Calculations on Cu$_{8}$Hg$_{3}$WSi$_{4}$Te$_{8}$Se$_{8}$ (P1) with r2SCANh yield a volume of 25 Å³/atom.